Calculated properties

Calculations on a F-for-O substitution paired with an Y-for-Zr substitution in monoclinic zirconium oxide (P21/c) (charge -1, spin 1/2, on the O site with 3 Zr at a mean 2.09 Å, about C1 symmetry, nucleus: Zr with 7 O at 2.05 to 2.30 Å, 3.31 Å from the atom with the most spin) with DD-PBE0 on HSE06 geometries (remark: not checked against measurements) yield a quadrupole interaction constant eQV_zz/h for zirconium-91 of -21.3 MHz.